First-principles data

Compound & Symmetry & Case & Theory & Remark & Result \\
\hline
(31-1) Zr₂Tc₂C₃ surface & No. 12 & - & RPBE & on (31−1), nearest to Tc & barrier to splitting gaseous CO in RPBE 0.02 eV \\
Mn2Ni3Ga & C2/m & (100) surface & RPBE & on (100), next to Mn and Ni & barrier to splitting gaseous CO in RPBE 1.01 eV; barrier to splitting adsorbed CO in RPBE 2.21 eV; transition-state energy for splitting CO in RPBE 1.01 eV; energy of CO's fragments side by side in RPBE -0.94 eV \\